[r²SCAN] Y3Th6N8 in P-31m, #162, (10-11) face: work function Φ = 2.66 eV
[r2SCAN+rVV10] aluminium monotelluride in R3m, #160: formation energy from the elements = -0.44 eV/atom
[HSE06] CdZnBr4 in I4_1cd, #110: computed band gap Eg = 4.14 eV
[r²SCAN] CuBe6 in R-3, #148: computed band gap Eg = 0.00 eV